DFT results

r²SCAN+rVV10 predicts that the etch step CH2F2(g) → CH2F (on 1 Ge) + F (on 1 Si) (CH2F2 breaking its C-F bond) on clean Si0.5Ge0.5(100) p(2×2) with asymmetric dimers (computational cell spanning 1.22 nm² in the surface plane) (remark: one random arrangement of the alloy) has a zero-point contribution to the activation barrier measured from the adsorbed reactant of -0.03 eV, a zero-point energy correction to the TS energy with respect to the isolated reactants of -0.02 eV, a change in zero-point energy upon adsorption, before reaction of 0.01 eV and a ZPE correction to ΔE_rxn (product relative to separated reactants) of -0.01 eV.